First-principles data

## Ag5 Ga2 Zn4 (C2/m)
r2SCAN results
ρλ along the worst axis: 13.0 ×10⁻¹⁶ Ω m²